DFT results

AsSeF (P63mc) by BLYP (remark: doubtful: it relaxed to a cell whose proportions differ from the given one's by over 8%) -> lowest zone-center optical phonon frequency (negative if imaginary) -32.66 cm-1, mean high-frequency relative permittivity 6.818, mean long-wavelength refractive index 2.611
Mg2ZrAu (I4/mmm) by r2SCAN -> mean atomic volume 20.0 Å³/atom
Ti6NbAl5 (P2/m) by PET-OMAD-S (machine-learned potential) -> mean atomic volume 16.1 Å³/atom
Ti2RuNiP2 (I-42d) by r2SCAN -> CBM effective mass 1.14 m_e